Relaxed structures from a DFT study of interstitial O near the interface of monoclinic HfO2(001) on amorphous SiO2

They can include metastable forms and reference structures, such as a clean host or a free molecule. Learned potentials proposed many of the starting structures, and made any amorphous part.

A periodic cell (Hf50O179Si39), relaxed in HSE06:
268
Lattice="11.4649 0 0 0.1224 11.5557 0 0 0 26.6217" pbc="T T T"
O 10.474 1.776 0.137
O 0.399 4.052 0.119
O 2.849 8.626 0.106
O 7.901 8.816 0.106
O 3.416 11.313 0.081
O 1.124 6.726 0.203
O 6.184 4.126 0.324
O 2.759 2.277 0.53
O 9.574 5.327 0.514
O 0.566 9.297 0.519
O 7.437 0.212 0.66
Hf 5.663 11.386 0.701
O 5.418 6.991 0.789
Hf 3.509 6.779 0.988
Hf 9.972 9.008 0.976
Hf 0.761 2.221 1.246
Hf 7.762 4.473 1.284
Hf 9.101 0.768 1.432
Hf 4.723 3.188 1.382
Hf 0.099 5.587 1.601
Hf 2.386 10.093 1.554
Hf 6.801 7.97 1.682
O 1.171 0.299 1.784
O 8.307 2.667 1.838
O 3.602 4.883 1.757
O 5.835 9.704 1.896
O 10.605 7.349 2.012
O 5.464 1.448 2.373
O 10.115 10.678 2.414
O 7.729 6.16 2.49
O 0.901 3.77 2.567
O 3.274 8.355 2.579
O 8.595 8.662 2.724
O 10.814 1.737 2.76
O 6.29 4.011 2.842
O 1.681 6.269 2.805
O 3.855 10.963 2.769
O 3.542 2.849 3.231
O 10.304 5.107 3.231
O 8.14 0.553 3.314
O 1.243 9.732 3.28
O 5.881 7.577 3.509
Hf 7.138 2.287 3.703
Hf 2.616 4.607 3.696
Hf 9.478 6.969 3.72
Hf 0.332 11.547 3.666
Hf 4.831 9.344 3.751
Hf 3.968 1.049 4.032
Hf 1.764 7.925 4.139
Hf 8.659 10.289 4.112
Hf 10.855 3.347 4.172
Hf 6.309 5.683 4.189
O 1.934 0.786 4.412
O 8.852 3.039 4.518
O 4.314 5.39 4.481
O 6.648 10.032 4.462
O 11.221 7.553 4.568
O 5.859 1.309 5.046
O 1.307 3.633 5.114
O 8.215 5.928 5.133
O 10.544 10.547 5.058
O 3.64 8.245 5.166
O 11.155 1.464 5.347
O 4.372 10.719 5.346
O 6.604 3.773 5.394
O 2.061 6.074 5.41
O 8.95 8.382 5.373
O 3.597 2.041 5.905
O 1.363 8.968 5.923
O 8.282 11.284 5.943
O 10.5 4.383 5.965
O 5.955 6.581 6.064
Hf 1.598 1.736 6.289
Hf 10.853 8.621 6.343
Hf 6.28 10.961 6.298
Hf 8.482 4.055 6.354
Hf 3.927 6.356 6.377
Hf 9.907 0.415 6.721
Hf 5.318 2.747 6.724
Hf 3.109 9.653 6.748
Hf 0.778 5.062 6.793
Hf 7.701 7.344 6.798
O 2.143 11.444 7.044
O 8.974 2.232 7.132
O 4.363 4.527 7.137
O 6.711 9.116 7.096
O 11.323 6.855 7.236
O 6.216 1.047 7.666
O 1.658 3.352 7.721
O 10.887 10.274 7.654
O 8.581 5.651 7.781
O 4.008 7.957 7.77
O 4.791 10.52 7.931
O 0.114 1.288 7.954
O 7.027 3.623 7.995
O 2.457 5.917 8.036
O 9.363 8.193 8.026
O 8.847 0.089 8.53
O 4.288 2.43 8.544
O 2.018 9.303 8.509
O 11.168 4.709 8.625
O 6.682 7.039 8.685
Hf 7.923 1.873 8.904
Hf 5.681 8.81 8.939
Hf 1.105 11.117 8.881
Hf 3.334 4.207 8.973
Hf 10.25 6.516 9.063
Hf 4.718 0.596 9.293
Hf 0.178 2.893 9.379
Hf 7.112 5.207 9.44
Hf 9.4 9.831 9.36
Hf 2.509 7.556 9.453
O 2.722 0.26 9.673
O 7.407 9.556 9.71
O 5.105 4.896 9.85
O 9.654 2.448 9.862
O 0.547 7.106 9.922
O 11.28 10.137 10.211
O 6.606 0.846 10.259
O 2.043 3.18 10.315
O 8.978 5.403 10.417
O 4.443 7.74 10.387
O 7.357 3.295 10.531
O 5.157 10.232 10.511
O 0.483 0.997 10.552
O 2.847 5.605 10.631
O 9.717 7.935 10.708
O 4.339 1.622 11.075
O 2.137 8.843 11.105
O 8.996 10.945 11.145
O 11.276 3.868 11.256
Hf 2.341 1.22 11.535
O 6.726 6.108 11.491
Hf 9.24 3.619 11.585
Hf 4.724 5.93 11.617
Hf 7.087 10.456 11.599
Hf 0.144 8.259 11.705
Hf 6.15 2.202 11.797
Hf 10.781 11.53 11.84
Hf 3.876 9.475 11.901
Hf 1.578 4.596 12.035
Hf 8.444 7.013 12.314
O 7.53 8.734 12.329
O 3.053 11.15 12.351
O 5.034 3.866 12.478
O 1.492 6.886 12.574
O 11.051 9.839 12.723
O 9.659 1.652 12.795
O 7.229 0.675 12.884
O 2.573 2.902 12.863
O 7.636 3.073 13.039
O 4.035 7.716 12.995
O 0.73 0.671 13.145
O 9.381 4.926 13.078
O 10.514 7.057 13.13
O 5.491 10.523 13.08
O 3.311 5.401 13.263
O 4.805 1.618 13.617
Si 8.273 1.71 13.646
Si 4.032 3.131 13.55
Si 2.745 6.893 13.587
O 0.5 4.786 13.653
Si 10.606 5.583 13.921
Si 5.078 0.065 14.235
O 8.134 6.903 14.289
O 1.65 9.846 14.271
Si 0.889 11.312 14.467
O 3.973 3.594 15.052
O 2.339 7.423 15.063
O 3.986 11.037 15.083
O 10.857 11.068 15.081
O 8.233 1.7 15.269
O 6.178 0.272 15.387
O 9.053 9.134 15.4
O 10.425 5.388 15.521
Si 1.658 8.819 15.536
Si 8.287 7.713 15.648
O 1.593 0.438 15.702
O 0.116 8.677 15.965
Si 10.394 9.794 15.977
Si 6.926 1.41 16.237
O 6.804 8.027 16.183
Si 2.957 11.133 16.303
O 6.035 2.76 16.446
Si 4.649 3.61 16.505
O 2.496 9.613 16.684
O 4.844 5.164 16.874
O 9.066 6.966 16.893
Si 10.272 5.897 17.044
O 3.543 2.974 17.481
O 0.206 6.56 17.527
O 10.162 10.284 17.483
O 3.458 0.332 17.572
O 4.68 7.749 17.595
Si 6.189 8.365 17.614
O 7.238 0.809 17.702
O 6.344 9.94 17.866
Si 4.275 6.219 17.971
O 10.001 4.764 18.217
O 2.695 6.064 18.164
Si 3.091 1.707 18.352
O 1.515 1.713 18.657
Si 7.043 11.12 18.719
Si 1.234 6.386 18.755
O 6.984 7.611 18.817
Si 10.054 10.593 19.05
O 5.068 5.848 19.329
O 10.753 0.383 19.369
O 8.469 10.725 19.393
O 1.307 7.734 19.617
O 3.969 1.772 19.687
Si 10.725 4.405 19.659
O 0.683 5.182 19.682
Si 0.385 1.479 19.795
O 11.016 2.846 19.909
Si 6.393 6.568 19.881
O 10.743 9.408 19.915
O 5.949 11.438 19.862
O 7.479 5.465 20.263
O 1.813 10.137 20.444
Si 0.72 8.933 20.489
Si 4.805 0.822 20.679
O 9.843 4.85 20.947
O 1.162 1.014 21.162
O 6.004 7.431 21.251
O 3.659 0.022 21.538
O 5.797 1.767 21.52
Si 8.362 5.019 21.539
Si 2.178 11.257 21.568
O 4.686 7.037 21.667
O 5.256 4.302 21.883
O 0.549 8.487 22.041
O 7.739 3.615 22.121
Si 6.22 3.073 22.34
Si 4.854 5.695 22.603
O 8.299 6.197 22.665
O 1.684 10.63 23.004
O 3.399 5.545 23.198
Si 0.733 9.34 23.4
O 5.945 5.907 23.765
O 5.991 2.589 23.879
Si 7.361 6.635 23.929
O 10.75 9.79 23.935
O 7.086 8.188 24.23
O 10.108 0.664 24.337
O 11.083 2.975 24.467
O 1.673 4.482 24.538
O 8.252 10.406 24.504
O 3.524 1.442 24.601
O 1.324 8.428 24.597
Si 3.15 5.06 24.711
O 10.693 5.512 24.773
Si 9.784 10.731 24.801
Si 4.806 2.42 24.941
Si 0.228 4.313 25.13
Si 11.044 1.581 25.23
O 4.137 3.861 25.177
O 8.109 6.043 25.244
Si 7.243 9.407 25.297
O 1.106 1.095 25.659
O 3.382 6.222 25.737
O 5.917 10.193 25.726
Si 9.633 6.229 25.759
Si 2.736 1.092 25.981
O 10.104 7.729 26
Si 1.354 8.206 26.193
O 5.236 1.782 26.38
O 9.95 10.73 26.417

A periodic cell (Hf50O179Si39), relaxed in HSE06:
268
Lattice="11.4649 0 0 0.1224 11.5557 0 0 0 26.6217" pbc="T T T"
O 0.559 4.09 0.047
O 10.518 1.846 0.1
O 2.895 8.656 0.087
O 7.96 8.851 0.108
O 3.473 11.335 0.088
O 1.212 6.739 0.221
O 6.153 4.161 0.303
O 2.799 2.309 0.504
O 9.657 5.286 0.541
O 0.601 9.31 0.511
O 7.469 0.275 0.607
O 5.476 7.026 0.748
Hf 5.705 11.414 0.662
Hf 3.567 6.79 0.931
Hf 10.011 9.021 0.974
Hf 0.8 2.241 1.219
Hf 7.756 4.5 1.241
Hf 9.136 0.802 1.401
Hf 4.728 3.2 1.383
Hf 2.418 10.109 1.55
Hf 0.142 5.591 1.587
Hf 6.832 8.007 1.675
O 1.207 0.324 1.776
O 8.317 2.699 1.807
O 3.621 4.916 1.753
O 5.859 9.745 1.879
O 10.642 7.361 2.006
O 5.474 1.457 2.351
O 10.135 10.701 2.397
O 0.914 3.782 2.54
O 7.752 6.177 2.459
O 3.291 8.361 2.56
O 10.83 1.753 2.733
O 8.627 8.677 2.716
O 6.309 4.029 2.82
O 1.676 6.274 2.832
O 3.858 10.969 2.785
O 3.547 2.862 3.219
O 10.338 5.126 3.233
O 8.149 0.568 3.273
O 1.255 9.746 3.265
O 5.896 7.592 3.484
Hf 0.22 0.008 3.65
Hf 7.151 2.3 3.679
Hf 2.626 4.628 3.694
Hf 9.501 6.976 3.708
Hf 4.84 9.357 3.741
Hf 3.973 1.063 4.024
Hf 1.772 7.94 4.126
Hf 8.671 10.312 4.094
Hf 10.862 3.361 4.154
Hf 6.321 5.699 4.171
O 1.939 0.801 4.406
O 8.858 3.045 4.506
O 4.326 5.402 4.473
O 6.659 10.041 4.451
O 11.23 7.568 4.567
O 5.864 1.329 5.026
O 10.548 10.565 5.043
O 1.308 3.649 5.097
O 8.221 5.942 5.116
O 3.645 8.263 5.151
O 11.157 1.477 5.335
O 4.382 10.731 5.343
O 6.608 3.791 5.38
O 2.071 6.085 5.415
O 8.957 8.395 5.368
O 3.597 2.055 5.893
O 1.364 8.98 5.914
O 8.283 11.313 5.916
O 10.499 4.391 5.955
O 5.96 6.603 6.043
Hf 1.597 1.748 6.28
Hf 8.483 4.065 6.343
Hf 10.855 8.631 6.338
Hf 6.285 10.972 6.287
Hf 3.932 6.367 6.37
Hf 9.905 0.43 6.709
Hf 5.318 2.764 6.709
Hf 3.106 9.666 6.737
Hf 0.772 5.076 6.784
Hf 7.701 7.359 6.787
O 2.131 11.454 7.034
O 8.974 2.248 7.134
O 4.361 4.542 7.131
O 6.715 9.134 7.094
O 11.316 6.867 7.237
O 6.205 1.059 7.65
O 10.875 10.288 7.64
O 1.645 3.364 7.706
O 8.57 5.662 7.771
O 3.996 7.969 7.754
O 4.783 10.527 7.923
O 0.101 1.298 7.95
O 7.019 3.631 7.986
O 2.447 5.924 8.036
O 9.352 8.202 8.027
O 8.823 0.091 8.512
O 4.274 2.44 8.524
O 2.006 9.311 8.503
O 11.149 4.715 8.617
O 6.664 7.045 8.67
Hf 7.909 1.881 8.899
Hf 5.662 8.815 8.93
Hf 1.082 11.121 8.871
Hf 3.314 4.213 8.965
Hf 10.228 6.522 9.064
Hf 4.697 0.607 9.271
Hf 0.148 2.902 9.372
Hf 7.094 5.215 9.431
Hf 2.482 7.561 9.445
Hf 9.373 9.841 9.356
O 2.699 0.274 9.65
O 7.383 9.549 9.721
O 5.086 4.901 9.842
O 9.63 2.444 9.878
O 0.522 7.103 9.925
O 6.578 0.854 10.246
O 11.249 10.148 10.198
O 2.007 3.193 10.296
O 8.956 5.396 10.413
O 4.415 7.749 10.369
O 7.331 3.303 10.526
O 5.129 10.239 10.504
O 0.459 1.003 10.556
O 2.823 5.607 10.634
O 9.692 7.927 10.717
O 4.305 1.635 11.046
O 2.099 8.829 11.105
O 8.957 10.963 11.133
O 11.24 3.877 11.258
Hf 2.317 1.221 11.511
O 6.702 6.124 11.482
Hf 9.206 3.632 11.597
Hf 4.698 5.926 11.609
Hf 7.052 10.465 11.597
Hf 0.105 8.251 11.712
Hf 6.115 2.209 11.783
Hf 10.743 11.543 11.833
Hf 3.843 9.471 11.883
Hf 1.531 4.604 12.034
O 2.991 11.14 12.318
Hf 8.393 7.024 12.355
O 7.522 8.763 12.357
O 4.995 3.872 12.471
O 1.45 6.871 12.581
O 10.994 9.836 12.698
O 9.608 1.655 12.81
O 2.521 2.899 12.832
O 7.181 0.678 12.878
O 7.588 3.08 13.036
O 4.01 7.692 12.957
O 9.35 4.924 13.114
O 5.433 10.519 13.079
O 0.637 0.626 13.192
O 10.452 7.069 13.18
O 3.28 5.378 13.263
Si 3.976 3.13 13.524
O 4.764 1.623 13.56
Si 2.726 6.875 13.57
Si 8.215 1.716 13.651
O 0.462 4.789 13.671
Si 10.575 5.589 13.961
Si 4.996 0.082 14.209
O 7.946 6.873 14.3
O 1.585 9.793 14.259
Si 0.759 11.223 14.483
O 3.866 3.493 15.048
O 2.37 7.404 15.05
O 3.852 11.12 15.018
O 10.732 10.89 15.083
O 8.14 1.705 15.275
O 6.07 0.291 15.383
Si 1.655 8.777 15.53
O 10.417 5.443 15.575
O 8.995 8.885 15.63
O 1.424 0.353 15.749
Si 8.07 7.54 15.74
O 0.128 8.563 15.974
Si 10.357 9.625 16.039
Si 6.828 1.419 16.241
O 6.608 7.907 16.304
Si 2.871 11.138 16.282
O 5.954 2.787 16.466
Si 4.542 3.611 16.496
O 4.591 5.212 16.738
O 2.498 9.592 16.657
O 8.648 6.585 16.943
Si 10.026 5.773 17.114
O 3.419 0.337 17.527
O 3.474 2.982 17.516
O 10.233 10.179 17.532
O 7.141 0.764 17.685
O 2.246 6.259 17.705
O 4.457 7.709 17.652
Si 5.976 8.291 17.725
Si 3.849 6.215 17.773
O 11.145 6.732 17.779
O 6.252 9.868 17.878
O 9.934 4.546 18.216
Si 3.071 1.682 18.366
O 1.501 1.644 18.694
Si 0.974 6.443 18.686
Si 6.988 11.056 18.694
O 6.591 7.609 19.067
Si 10.034 10.534 19.076
O 5.467 5.142 19.24
O 4.09 5.579 19.282
O 8.433 10.665 19.333
O 10.724 0.329 19.401
O 0.662 5.111 19.549
O 3.984 1.719 19.678
Si 10.722 4.307 19.655
O 1.25 7.682 19.661
Si 0.376 1.402 19.831
O 5.934 11.363 19.873
O 11.026 2.77 19.975
Si 6.296 6.347 20.007
O 10.701 9.381 20.001
O 7.662 5.608 20.344
Si 0.69 8.897 20.534
O 1.81 10.078 20.469
Si 4.82 0.78 20.681
O 9.93 4.796 20.989
O 1.159 0.945 21.193
O 5.48 6.746 21.352
O 5.851 1.7 21.508
O 3.795 11.54 21.543
Si 8.465 5.012 21.604
Si 2.197 11.204 21.583
O 5.232 4.167 21.979
O 7.768 3.61 22.112
O 0.54 8.455 22.085
Si 6.274 2.993 22.355
Si 5.055 5.687 22.502
O 8.424 6.154 22.772
O 1.735 10.583 23.028
O 3.579 5.847 23.076
Si 0.759 9.32 23.428
O 6.047 5.861 23.768
O 6.09 2.477 23.891
Si 7.442 6.597 24.001
O 10.799 9.817 23.976
O 10.154 0.708 24.334
O 1.725 4.718 24.349
O 7.171 8.162 24.253
O 11.283 2.985 24.41
Si 3.245 5.195 24.53
O 8.302 10.421 24.494
O 3.548 1.442 24.578
O 1.349 8.391 24.605
O 10.709 5.484 24.769
Si 9.826 10.777 24.808
Si 4.828 2.442 24.881
O 4.16 3.9 24.889
Si 0.36 4.366 25.061
Si 11.122 1.618 25.205
Si 7.303 9.415 25.29
O 8.137 6.015 25.352
O 1.153 1.075 25.674
O 3.482 6.229 25.689
O 5.967 10.194 25.704
Si 9.692 6.198 25.794
Si 2.79 1.105 25.973
O 10.151 7.703 26.021
Si 1.398 8.217 26.201
O 5.221 1.84 26.355
O 9.986 10.773 26.425

A periodic cell (Hf50O179Si39, charge -2), relaxed in HSE06:
268
Lattice="11.4649 0 0 0.1224 11.5557 0 0 0 26.6217" pbc="T T T"
O 2.966 8.571 0.028
O 10.562 1.845 0.065
O 8.027 8.882 0.129
O 1.295 6.707 0.198
O 3.479 11.257 0.188
O 6.153 4 0.303
O 0.664 9.265 0.489
O 7.523 0.283 0.643
O 2.839 2.412 0.617
O 9.62 5.255 0.57
O 5.542 6.99 0.67
Hf 5.762 11.376 0.71
Hf 3.631 6.676 0.774
Hf 10.062 8.993 0.969
Hf 0.864 2.169 1.161
Hf 7.739 4.437 1.244
Hf 9.214 0.79 1.395
Hf 4.742 3.101 1.411
Hf 2.468 10.057 1.528
Hf 0.172 5.553 1.552
Hf 6.869 7.96 1.657
O 1.247 0.276 1.821
O 8.364 2.672 1.837
O 3.678 4.908 1.798
O 5.886 9.671 1.917
O 10.684 7.333 2.007
O 10.171 10.66 2.407
O 5.562 1.426 2.488
O 0.944 3.757 2.504
O 7.771 6.142 2.458
O 3.314 8.318 2.551
O 10.867 1.714 2.733
O 8.659 8.638 2.723
O 6.362 4.003 2.848
O 3.89 10.927 2.837
O 1.654 6.233 2.854
O 10.368 5.093 3.228
O 8.212 0.539 3.302
O 3.579 2.818 3.275
O 1.276 9.701 3.271
O 5.917 7.537 3.467
Hf 0.386 11.526 3.648
Hf 7.184 2.254 3.699
Hf 2.657 4.601 3.67
Hf 9.536 6.934 3.694
Hf 4.864 9.304 3.741
Hf 4.02 1.018 4.064
Hf 10.904 3.328 4.122
Hf 1.801 7.904 4.101
Hf 8.703 10.277 4.092
Hf 6.347 5.664 4.167
O 1.976 0.755 4.443
O 8.906 3.019 4.522
O 4.354 5.36 4.504
O 6.688 10.002 4.473
O 11.251 7.54 4.574
O 5.909 1.288 5.096
O 1.335 3.608 5.093
O 8.245 5.908 5.115
O 10.574 10.524 5.057
O 3.668 8.219 5.161
O 11.183 1.441 5.344
O 6.64 3.751 5.402
O 2.098 6.05 5.426
O 8.981 8.358 5.382
O 4.416 10.684 5.376
O 3.631 2.012 5.94
O 1.394 8.948 5.92
O 8.315 11.273 5.935
O 10.536 4.367 5.951
O 5.987 6.586 6.051
Hf 1.621 1.719 6.281
Hf 8.526 4.035 6.332
Hf 10.885 8.604 6.334
Hf 6.316 10.941 6.3
Hf 3.957 6.337 6.37
Hf 9.934 0.397 6.706
Hf 5.354 2.732 6.731
Hf 3.128 9.632 6.741
Hf 0.8 5.047 6.773
Hf 7.729 7.331 6.782
O 8.998 2.215 7.145
O 6.746 9.106 7.122
O 2.157 11.423 7.058
O 4.396 4.517 7.156
O 11.338 6.837 7.243
O 6.236 1.029 7.689
O 1.675 3.344 7.715
O 10.904 10.263 7.654
O 8.593 5.643 7.763
O 4.023 7.946 7.773
O 4.81 10.502 7.95
O 0.129 1.274 7.96
O 7.052 3.606 8.001
O 2.473 5.905 8.047
O 9.379 8.178 8.048
O 8.848 0.061 8.526
O 2.025 9.284 8.514
O 4.312 2.422 8.562
O 11.175 4.689 8.619
O 6.687 7.019 8.686
Hf 7.932 1.85 8.903
Hf 5.69 8.791 8.943
Hf 1.107 11.094 8.88
Hf 3.342 4.196 8.971
Hf 10.251 6.494 9.065
Hf 4.722 0.58 9.293
Hf 0.178 2.88 9.372
Hf 7.12 5.189 9.424
Hf 9.393 9.817 9.366
Hf 2.503 7.541 9.454
O 2.721 0.248 9.676
O 7.407 9.524 9.749
O 9.657 2.414 9.882
O 5.111 4.893 9.864
O 0.539 7.092 9.933
O 11.266 10.119 10.217
O 6.602 0.829 10.273
O 2.033 3.171 10.308
O 8.977 5.344 10.371
O 4.436 7.728 10.398
O 7.349 3.274 10.531
O 5.154 10.217 10.525
O 0.478 0.978 10.56
O 2.843 5.592 10.636
O 9.702 7.892 10.751
O 4.33 1.601 11.082
O 2.12 8.828 11.111
O 8.98 10.948 11.149
O 11.265 3.858 11.257
Hf 2.331 1.207 11.532
O 6.731 6.117 11.527
Hf 9.224 3.612 11.579
Hf 4.722 5.924 11.621
Hf 7.071 10.461 11.617
Hf 0.114 8.248 11.72
Hf 6.138 2.194 11.799
Hf 10.761 11.532 11.848
Hf 3.856 9.469 11.904
Hf 1.56 4.594 12.031
Hf 8.404 7.031 12.42
O 7.524 8.763 12.399
O 3.011 11.133 12.353
O 5.012 3.861 12.466
O 1.459 6.877 12.578
O 11.014 9.833 12.722
O 9.634 1.648 12.824
O 2.549 2.896 12.845
O 7.21 0.679 12.895
O 7.618 3.079 13.038
O 4.005 7.726 13.014
O 9.349 4.951 13.056
O 5.457 10.532 13.092
O 0.686 0.648 13.173
O 10.478 7.072 13.216
O 3.29 5.409 13.252
Si 4.007 3.125 13.535
O 4.786 1.623 13.612
Si 2.715 6.895 13.593
Si 8.242 1.719 13.671
O 0.473 4.782 13.652
Si 10.575 5.564 13.938
Si 5.041 0.073 14.25
O 1.586 9.818 14.289
O 8.025 6.901 14.386
Si 0.824 11.283 14.494
O 3.909 3.611 15.018
O 2.294 7.413 15.069
O 10.792 11.029 15.107
O 3.919 11.086 15.073
O 8.165 1.728 15.29
O 6.141 0.277 15.396
O 9.043 9.063 15.44
O 10.335 5.293 15.517
Si 1.632 8.813 15.572
O 1.516 0.408 15.73
Si 8.25 7.676 15.768
Si 10.346 9.773 16.044
O 0.108 8.692 16.069
Si 6.851 1.432 16.268
Si 2.917 11.151 16.326
O 5.936 2.775 16.421
O 6.839 8.017 16.442
Si 4.546 3.622 16.491
O 2.51 9.609 16.681
O 4.745 5.185 16.823
O 9.075 6.896 16.957
Si 10.255 5.795 17.053
O 3.393 2.991 17.403
O 0.235 6.407 17.444
O 10.039 10.272 17.524
O 3.397 0.369 17.577
O 4.634 7.77 17.639
O 7.146 0.872 17.735
Si 6.107 8.461 17.8
O 6.217 10.049 17.918
Si 4.269 6.224 17.977
O 9.981 4.689 18.24
O 2.696 6.107 18.237
Si 3.014 1.746 18.365
O 1.424 1.707 18.655
Si 1.193 6.323 18.742
Si 6.869 11.245 18.831
Si 9.899 10.612 19.094
O 6.737 7.844 19.166
O 5.123 5.778 19.264
O 10.655 0.376 19.361
O 8.33 10.797 19.432
O 3.921 1.921 19.633
O 0.704 5.078 19.642
O 1.054 7.67 19.584
Si 10.715 4.368 19.694
Si 0.314 1.44 19.813
O 5.663 0.025 19.928
O 10.944 2.811 19.995
O 10.537 9.396 19.964
Si 6.253 6.601 20.071
O 7.531 5.684 20.368
O 1.622 10.057 20.359
Si 0.526 8.885 20.479
Si 4.676 1.111 20.843
O 9.892 4.966 20.955
O 1.086 0.922 21.144
O 6.129 1.991 21.127
O 3.714 11.366 21.229
O 5.544 7.055 21.462
Si 2.15 11.158 21.453
Si 8.43 5.156 21.603
O 5.385 4.466 21.844
O 0.428 8.42 22.035
O 3.904 1.994 22.124
Si 6.325 3.16 22.192
O 7.851 3.755 22.182
Si 5.077 5.9 22.503
O 8.379 6.289 22.785
O 1.7 10.52 22.916
O 3.547 6.038 22.964
Si 0.745 9.278 23.372
Si 4.233 2.344 23.631
O 5.862 2.603 23.662
O 5.975 6.024 23.843
Si 7.411 6.69 24.034
O 10.801 9.743 24.004
O 3.572 3.699 24.211
O 1.46 5.172 24.222
O 10.382 0.67 24.338
Si 3.062 5.212 24.281
O 7.246 8.269 24.258
O 11.466 2.963 24.355
O 3.56 1.2 24.554
O 1.375 8.362 24.559
O 8.37 10.53 24.556
O 10.467 5.331 24.743
Si 9.926 10.797 24.828
Si 0.299 4.413 25
Si 11.326 1.617 25.212
Si 7.378 9.49 25.315
O 8.047 6.088 25.413
O 3.575 5.887 25.631
O 6.015 10.2 25.737
O 1.313 1.205 25.836
Si 9.616 6.156 25.819
O 10.188 7.625 26.046
Si 3.259 1.196 26.139
Si 1.45 8.184 26.157
O 10.069 10.767 26.452
O 4.909 1.577 26.591
O 0.571 4.138 26.602
